Simulation summary

[B2GP-PLYP-D3(BJ)//ωB97X-D3(BJ)] the gas-phase dissociation Si2HCl5 → Si(SiCl3)Cl2 + H, parent molecule: pentachlorodisilane (remark: not checked against measurements): bond dissociation energy at 0 K = 3.64 eV
[optB88-vdW//rev-vdW-DF2] surface reaction cyclo[CCHCHCHCH](ads) → cyclo[CCCHCHCH](ads) + H(ads) on NiSi(111) with mixed Ni/Si termination (remark: the same calculation in rev-vdW-DF2 missed its lab check): activation barrier from the adsorbed reactant = 0.92 eV
[PBEsol on HSE06 geometries] monoclinic HfO2, B interstitial defect, charge +2, spin 1/2, about C1 symmetry, nucleus: O with 4 Hf at 2.08 to 2.27 Å, 2.43 Å from the atom with the most spin (remark: this charge is never the stable one): isotropic ¹⁷O hyperfine coupling a = -27.9 MHz, axial ¹⁷O hyperfine coupling b (A∥ = a + 2b) = -7.24 MHz, quadrupole coupling eQVzz/h of ¹⁷O = -1.20 MHz, net spin on the atom (in its Voronoi cell) = 0.061 electrons
[ωB97M-V//ωB97X-D3(BJ)] the gas-phase dissociation MoO2Cl(NH2)⁻ → MoO2(NH2)⁻ + Cl (remark: not checked against measurements; a structure keeps a stray imaginary mode): dissociation energy at 0 K = 4.47 eV
[hybrid DFT (HSE06)] substitutional tin (Sn_Ga) with additional hydrogen near the a-SiO2/a-InGaZnO4 heterointerface, 0.2 angstroms inside the InGaZnO4 (amorphous) from interface 1 (remark: one site in one model; not checked against measurements): binding energy (positive if bound) relative to a free H atom (Fermi level at the VBM of amorphous InGaZnO4) = 5.30 eV, binding energy (positive if bound) relative to a free H atom (Fermi level at mid-gap of amorphous InGaZnO4) = 3.98 eV, binding energy (positive if bound) relative to a free H atom (Fermi level at the CBM of amorphous InGaZnO4) = 2.67 eV
[transition-state theory on rev-vdW-DF2//r2SCAN+rVV10] bare C54-TiSi2(001), reaction Mo(NtBu)2(NMe2)2 → Mo(NtBu)2(NMe2)* + NMe2* (Mo(NtBu)2(NMe2)2 = bis(tert-butylimido)bis(dimethylamido)molybdenum), 1.57 nm² cell, gas at 10 Pa (remark: this method missed its lab check on sticking probabilities; an upper limit; no saddle was found; other bonds change too; the slab has a lower form): log10 of the reaction probability per collision (250 °C) = 0.0
[r2SCAN with HSE06 band edges] GeSi3 (P-4m2, no. 115), vanadium incorporated on the Ge sublattice, alloy with ordered site occupancies (remark: this method missed its lab check on levels): zero phonon line (electron capture at charge 0) = 0.71 eV, relaxation energy (electron capture at charge 0) = 0.06 eV, emission width at 300 K (electron capture at charge 0) = 0.13 eV
[r2SCAN+rVV10] single Pd adatom on suspended graphene with one C vacancy, biaxially stretched by 6% (remark: not checked against measurements; leaving the opening costs more): barrier to pass through the sheet from where it lands = 1.17 eV
[r2SCAN+rVV10//rev-vdW-DF2] the reaction IrO(CH2CHCHCH2)* → IrO* + CH2CHCHCH2* on Ir(211) (remark: the same calculation in rev-vdW-DF2 missed its lab check; the barrier may be far too high, as the path may not begin at the reactant's lowest pose): activation barrier from the adsorbed reactant = 0.48 eV
[DFT (r2SCAN)] InGaZnO4 (amorphous, low density, 4.75 g/cm³), In atom (neighbours O at 2.03, 2.10, 2.15 and 2.23 Å; H at 1.83 Å; nearest metal Ga at 2.96 Å; 1.83 Å from the defect) at an O vacancy holding one H (charge +1; as H on metal; the missing O was bonded to 3 In; nearest metals In at 1.9 Å, In at 2.1 Å, In at 2.1 Å, Zn at 3.2 Å and Zn at 3.4 Å) (remark: such values missed their lab check, which had only other elements; a learned potential made the glass): quadrupole coupling C_Q of ¹¹⁵In = 213 MHz, field-gradient asymmetry η = 0.78
[r2SCAN + T-matrix and Boltzmann transport] zinc-blende GeSi (F-43m, no. 216), Nb incorporated on the Si sublattice, ordered model, q = -1, spin moment 2 μ_B, without phonon-carrier scattering, n_def = 1×10²⁰ cm⁻³ (remark: this method missed its lab check on dopants that give free carriers; leaves out scattering by the defect's spin or reorientation; the real, disordered material conducts heat much less well): lattice thermal conductivity at 300 K (free paths limited by boundaries to 20 nm) = 7.28 W/(m K), lattice thermal conductivity at 300 K (free paths limited by boundaries to 100 nm) = 14.0 W/(m K), lattice thermal conductivity at 300 K (free paths limited by boundaries to 1000 nm) = 24.0 W/(m K)
[DFT (r2SCAN)] amorphous InGaZnO_x (In/Ga/Zn molar ratio 2/1/3), O atom (bonded to 1 In, 1 Ga and 2 Zn; to 1 In, 1 Ga and 1 Zn without the defect; 3.13 Å from the defect) at interstitial H (charge -1; as H on metal; nearest metals In at 1.8 Å, In at 2.5 Å, In at 2.9 Å, In at 3.2 Å and Zn at 3.3 Å) (remark: such values missed their lab check; a learned potential made the glass; usually not the lowest form at this charge): quadrupole coupling C_Q of ¹⁷O = -2.09 MHz, field-gradient asymmetry η = 0.32
[a mean-field microkinetic model on r2SCAN+rVV10//rev-vdW-DF2 (worse than guessing on published processes)] Al3Ta-on-Al3Ta(110) thermal ALD (Al-terminated starting surface, TaCl5 pulse then Al(C2H5)3 pulse), doses: 10 Pa for 2 s then 100 Pa for 10 s, with 5 s purges (remark: this model missed its lab check; saturation is unsure, as dense layers rebuild the surface; the cycles deposit an excess of the co-reactant's metal, off the film's composition; the amount may depend on the film's assumed reach; the co-reactant alone keeps depositing its own metal): net Al growth per cycle (400 °C) = 9200 atoms/nm², net Ta growth per cycle (400 °C) = 4.7 atoms/nm²
[PBEsol (partly with r2SCAN force constants) + T-matrix and Boltzmann transport] zinc-blende GaP (F-43m, no. 216), As incorporated on the P sublattice, neutral defects at 1e20 cm⁻³ (remark: the same calculation in r2SCAN missed its lab check): reduction of the lattice thermal conductivity at 300 K = 38 %, added thermal resistivity at 300 K = 6.3 m K/kW
[transition-state theory with Eckart tunneling on ωB97M-V//ωB97X-D3(BJ)] gas-phase reaction of IrCl(CO)2 with H2O giving the oxidative-addition product IrH(OH)Cl(CO)2 (remark: this method missed its lab check on rates; may be far slower at low pressure): log10 of the reaction probability per collision (100 °C, high-pressure limit) = -9.6, log10 of the reaction probability per collision (200 °C, high-pressure limit) = -8.6, log10 of the reaction probability per collision (300 °C, high-pressure limit) = -8.0, log10 of the reaction probability per collision (400 °C, high-pressure limit) = -7.4
[PBE0-D3(BJ)//ωB97X-D3(BJ)] the gas-phase dissociative electron attachment e⁻ + GeMe2(CF3) → GeMe(CF3) + CH3⁻ (remark: not checked against measurements): thermochemical threshold energy at 0 K = 2.19 eV
[ωB97M(2)//PBE0-D3(BJ)] the gas-phase reaction Bi(NMe2)3 + HF → BiF(NMe2)2 + HNMe2 (remark: not checked against measurements): reaction enthalpy at 298 K = -66.3 kJ/mol
[DFT (r2SCAN)] c-Si, W interstitial migration, path: the lowest for long-range travel, charge +1 (remark: a change of spin could lower the barrier; this method missed its lab check): migration barrier at a hydrostatic volume change of -1.5% = 2.255 eV, migration barrier at a hydrostatic volume change of +1.5% = 2.033 eV, migration barrier at +2% biaxial strain in the (001) plane in the most favourable orientation = 1.919 eV, migration barrier at -1% strain under uniaxial stress along [110] in the most favourable orientation = 2.169 eV, migration barrier at +1% strain under uniaxial stress along [110] in the most favourable orientation = 2.083 eV
[optB88-vdW//rev-vdW-DF2] the reaction SiF(CH3)2* → SiFCH3* + CH3* on Mo(110) (remark: the same calculation in rev-vdW-DF2 missed its lab check): activation barrier from the adsorbed reactant = 0.56 eV
[DD-r2SCAN] α-quartz O2Si (P3221, no. 154), H–O defect pair (H_i–O_i), net spin moment: 0 μB for charge +1, 1 μB for charge 0, metastable defect configuration for charge 0 (remark: a lower electronic state was found; one vibration describes it poorly; such values missed their lab check): Huang Rhys factor (charge +1, from the geometry of charge 0) = 48, effective phonon energy (charge +1, along the +1/0 configuration coordinate) = 80 meV, Huang Rhys factor (charge 0, from the geometry of charge +1) = 120, effective phonon energy (charge 0, along the +1/0 configuration coordinate) = 49 meV
[HSE06 on r2SCAN geometries] amorphous InGaZnO_x (In/Ga/Zn molar ratio 2/1/1), Zn atom (bonded to 5 O; 3.49 Å from the defect) at interstitial H (charge -1; as H on metal; nearest metals Zn at 1.7 Å, In at 1.9 Å, In at 2.6 Å, Zn at 2.7 Å and In at 3.0 Å) (remark: such values missed their lab check; a learned potential made the glass; usually not the lowest form at this charge): quadrupole coupling C_Q of ⁶⁷Zn = -20.4 MHz
[HSE06 (partly with r2SCAN force constants) + T-matrix and Boltzmann transport] 4H-CSi, Pd incorporated on the C sublattice, 4H structure, h site of the C sublattice, defect charge +2, 1 × 10^20 defects per cm³, scattering by free carriers omitted (remark: the same calculation in r2SCAN missed its lab check on dopants that give free carriers; the defect's scattering is probably a little low; from a small supercell, whose images affect the defect strongly): mean phonon-defect scattering rate (2 THz) = 88 ns⁻¹, mean phonon-defect scattering rate (3 THz) = 10 ns⁻¹, mean phonon-defect scattering rate (4 THz) = 11 ns⁻¹, mean phonon-defect scattering rate (6 THz) = 29 ns⁻¹, mean phonon-defect scattering rate (8 THz) = 90 ns⁻¹, mean phonon-defect scattering rate (12 THz) = 120 ns⁻¹
[DFT (r2SCAN)] Ti substituting for Sc at the Σ5 (310)[001] symmetric tilt grain boundary in L12 Al3Sc, substituting on the most open Sc site, one solute atom per 1.06 nm² (remark: not checked against measurements): segregation energy from a substitutional site in bulk Al3Sc (negative if bound) = 0.50 eV
[r2SCAN on r2SCAN+rVV10 geometries] amorphous Al2O3 with 7.2 F atoms/nm², O atom (bonded to H and C, and to Al of the surface) of intact adsorbed EtOH, adsorbate coverage of 0.90 per nm² (remark: one small patch, and a learned potential made the glass; the surface is metastable, as it has a lower form): Bader charge of O (ground state) = -1.25 e, Bader charge of O (with the core hole, counting its charge) = -0.78 e, adsorbate's gain of Bader electrons with the core hole (which overstates the charge transfer) = 0.10